First-principles data

Task: estimate the r²SCAN+D3(BJ)-ATM+SOC result for Si substituting for P in GaAl4P4As (I-4) (1 in 16) (remark: doubtful: it includes the strain energy of another functional's geometry).
Answer: energy of substitution 2.85 eV

Task: estimate the AM05 result for the point defect As_P in Sr3MgP (Pm-3m) (1 in 8) (remark: doubtful: it includes the strain energy of another functional's geometry).
Answer: energy of substitution 0.08 eV

Q: What does DFT (PBEsol) give for the point defect F_O (site 1 of 3) in CdO (R3m) (1 in 12)?
A: The energy of substitution is -1.18 eV.

Q: What does DFT (PBEsol) give for the point defect Mg_Ti in MnTiVSe4 (P1) (1 in 4)?
A: The energy of substitution is 1.04 eV.

Task: estimate the r²SCAN+D4 result for the point defect Bi_Cu in Ba2CuO3 (Immm) (1 in 5).
Answer: energy of substitution 0.42 eV

Q: What does DFT (r2SCAN) give for the point defect Al_Ti in D019 Ti3In (1 in 18)?
A: The energy of substitution is -0.20 eV.

Q: What does DFT (PBEsol) give for the point defect As_S in CdHg2SSe2 (Cm) (1 in 6)?
A: The energy of substitution is 1.63 eV.

Q: What does MACE-MPA-0 (machine-learned potential) give for the point defect Cu_Ni in V7Ni (I4/mmm) (1 in 4)?
A: The energy of substitution is 0.70 eV.

Q: What does DFT (r2SCAN) give for Ca substituting for Mg in MgZn3Ga2 (Immm) (1 in 6)?
A: The energy of substitution is -1.08 eV.

Task: estimate the hybrid DFT (HSE06) result for the point defect Pd_Ni in ScNi2B (P3212) (1 in 18) (remark: doubtful: it includes the strain energy of another functional's geometry).
Answer: energy of substitution -0.31 eV

Q: What does r²SCAN+rVV10 give for the point defect Zn_In (site 1 of 2) in ThIn2PbTe4 (P2/m) (1 in 8)?
A: The energy of substitution is 1.30 eV.

Task: estimate the DFT (PBEsol) result for Zn substituting for Cu (8-fold site) in Sr5Cu3 (Fmmm) (1 in 12).
Answer: energy of substitution -0.51 eV

Task: estimate the r²SCAN+rVV10 result for the point defect Pd_Pt in VRuFePt (Pmmm) (1 in 8) (remark: doubtful: it includes the strain energy of another functional's geometry).
Answer: energy of substitution 0.69 eV

Task: estimate the PET-MAD-S 1.6 (machine-learned potential) result for the point defect F_N in Ti2ZnN MAX phase (1 in 8).
Answer: energy of substitution 1.44 eV

Task: estimate the DFT (r2SCAN) result for Nb substituting for Si in Zn2SiO4 (I-42d) (1 in 4) (remark: doubtful: a missing or small moment may come from starting with too little spin, or none).
Answer: energy of substitution 2.57 eV

Q: What does hybrid DFT (HSE06) give for the point defect Si_Ir in CoSb2-type IrN2 (1 in 12) (remark: doubtful: it includes the strain energy of another functional's geometry)?
A: The energy of substitution is -1.07 eV.

Q: What does DFT (r2SCAN) give for the point defect Gd_Sr (4-fold site) in SrHfO3 (Cmcm) (1 in 8)?
A: The energy of substitution is 1.50 eV.

Q: What does vdW-DF-cx give for the point defect Au_Cu (site 4 of 5) in CoCu7 (P2/m) (1 in 28) (remark: doubtful: it includes the strain energy of another functional's geometry)?
A: The energy of substitution is 0.19 eV.

Q: What does DFT-LDA give for the point defect In_Ti in TiCoSi (P-62m) (1 in 9) (remark: doubtful: it includes the strain energy of another functional's geometry)?
A: The energy of substitution is 2.91 eV.

Q: What does r²SCAN+SOC give for the point defect Sn_Al (8-fold site) in Pd5Al3 (Pbam) (1 in 12) (remark: doubtful: it includes the strain energy of another functional's geometry)?
A: The energy of substitution is 1.56 eV.

Q: What does DFT-LDA give for the point defect Zr_Ti in TiSi2C3 (P3m1) (1 in 9) (remark: doubtful: it includes the strain energy of another functional's geometry)?
A: The energy of substitution is 0.49 eV.

Task: estimate the DFT (PBEsol) result for Zr substituting for W (site 1 of 2) in TaW2MoP4 (P3m1) (1 in 8).
Answer: energy of substitution -1.77 eV

Task: estimate the DFT (r2SCAN) result for Te substituting for Se (5-fold site) in SrLuCuSe3 (Cmcm) (1 in 18).
Answer: energy of substitution 0.88 eV

Q: What does hybrid DFT (HSE06) give for Ba substituting for La in MgLa2GeO6 (R-3) (1 in 6)?
A: The energy of substitution is 4.97 eV.

Q: What does r²SCAN+SOC give for the point defect Pb_Ag in Pt9AgCu2 (P4/mmm) (1 in 4) (remark: doubtful: it includes the strain energy of another functional's geometry)?
A: The energy of substitution is 0.12 eV.

Q: What does optPBE-vdW give for the point defect Rh_Pd (site 2 of 2) in TiAl3-type Pd3In (1 in 24) (remark: doubtful: it includes the strain energy of another functional's geometry)?
A: The energy of substitution is 0.73 eV.

Q: What does PET-OMAD-S (machine-learned potential) give for As substituting for Si (next to 6 Pt and 3 Ti) in Ti3Pt4Si4 (C2/m) (1 in 12)?
A: The energy of substitution is 1.62 eV.

Q: What does DFT-LDA give for Hf substituting for Nb (next to 3 C and 3 N) in Zr3Nb2CN4 (Cm) (1 in 6) (remark: doubtful: it includes the strain energy of another functional's geometry)?
A: The energy of substitution is -1.20 eV.

Task: estimate the DFT (r2SCAN) result for the point defect Cd_Ga in Au3Ag3Ga (P63/m) (1 in 4).
Answer: energy of substitution -0.26 eV

Task: estimate the MS1 result for the point defect Pt_Ir in VIrAl2 (Fm-3m) (1 in 8) (remark: doubtful: it includes the strain energy of another functional's geometry).
Answer: energy of substitution -0.60 eV

Q: What does mBEEF give for the point defect Lu_Zr in AgFeZr2F11 (C2/m) (1 in 4) (remark: doubtful: it includes the strain energy of another functional's geometry)?
A: The energy of substitution is -0.12 eV.

Q: What does DFT (PBEsol) give for Ru substituting for Ir (next to 6 Hf, 4 Ir and 2 Mg) in MgHf5Ir6 (C2/m) (1 in 12)?
A: The energy of substitution is 0.29 eV.